Computed values

crystal  space group  theory  first-neighbor distance r(Tl–Tl) [Å]  minimum potassium–thallium bond distance d_min [Å]
K8Tl11  R-3c  r²SCAN  3.08  3.56